At the rev-vdW-DF2 level, solid Mg2(tBu)4 (molecular crystal, space group P21/c, 4 formula units per primitive cell) shows a Mg-C bond length (avg.) of 2.262 angstrom, a mean Mg–Mg distance across the bridging ligands of 2.664 angstrom, a shortest H···H contact between neighboring molecules of 2.19 angstrom, a minimum intermolecular C–H distance of 2.82 angstrom, a shortest C···C contact between neighboring molecules of 3.68 angstrom and a minimum intermolecular Mg–C distance of 3.49 angstrom.